| formula | system | theory | d_min(Cl_molecule–Mo_surface) [Å] | smallest separation between an Ga atom of the molecule and an C atom of an inhibitor [Å] | h(Ga) of the precursor above the uppermost heavy atom of the unperturbed layer [Å] | Bader charge of the adsorbate [e] |
|---|---|---|---|---|---|---|
| clean Mo(110) surface | GaCl3 adsorbed on a full inhibitor layer of (dimethylamino)trimethylsilane (bound by SiMe3(NMe2) → SiC5H14N* + ½ H2; 2.0 per nm²), 1.54 nm² surface unit cell | r2SCAN+rVV10 | 2.58 | 1.94 | -1.3 | -0.50 |